crystal; symmetry; case; functional; remark; result
Ta in place of one Ru atom 2.3 Å below the stepped Ru(10-15) surface; -; -; BEEF-vdW on rescaled rev-vdW-DF2 geometries; the same calculation in rev-vdW-DF2 missed its lab check on pure metals; "Ta_Ru defect formation energy with chemical potentials from solid Ta and solid Ru -1.19 eV; E_segr from a like site at 3.9 Å depth to this site (negative if exothermic) -0.28 eV"
WN (tungsten mononitride); Pm-3m, cubic; Mn replacing N (MnN), rich limits set by the pure elements or spontaneous vacancies, ignoring other compounds; RPBE on r2SCAN geometries; not checked against measurements; "heat of solution of bulk manganese at the W-rich limit 0.85 eV; heat of solution of bulk manganese at the N-rich limit 1.33 eV"